Calculations on Os2Al3 intermetallic [I4/mmm, no. 139] (0.2 atomic percent excess aluminum) with RPBE + transition-state theory with r²SCAN vibrations (remark: the same calculation in r2SCAN missed its lab check on diffusion in compounds; uses lower magnetic states in which it wasn't relaxed; a lower path may exist) yield an activation energy for net-transport (non-tracer) diffusion of Os in the basal plane at 300 °C of 2.63 eV, a log10 D of Os (D in cm²/s, net transport, not tracer) at 100 °C, perpendicular to the c axis of -41.3, a log10 D of Os (D in cm²/s, net transport, not tracer) at 300 °C, perpendicular to the c axis of -29.0 and a log10 D of Os (D in cm²/s, net transport, not tracer) at 400 °C, perpendicular to the c axis of -25.5.
Calculations on OsAl intermetallic [Pm-3m, no. 221] (0.2 atomic percent excess aluminum) with r²SCAN + transition-state theory with r²SCAN vibrations (remark: this method missed its lab check on diffusion in compounds; uses lower magnetic states in which it wasn't relaxed; a lower path may exist) yield a diffusion activation energy Q of Os for net transport, not tracer diffusion, at 300 °C of 3.76 eV, a log10 D_Os (cm²/s) at 100 °C, net transport, not tracer of -54.0, a log10 D_Os (cm²/s) at 300 °C, net transport, not tracer of -36.3, a log10 D_Os (cm²/s) at 400 °C, net transport, not tracer of -31.4, a pre-exponential factor of the net-transport (not tracer) diffusion coefficient of Os of 0.0006 cm²/s and an activation volume ΔV* of the net-transport diffusion coefficient of Os (not the tracer coefficient) of 1.01 atomic volumes.